Calculated properties

TmPt2 (space group Fd-3m) by vdW-DF2 => enthalpy of formation -1.08 eV/atom